First-principles data

Hf1 Se2, isolated sheet by DFT (LDA) -> average electron effective mass 0.29 m0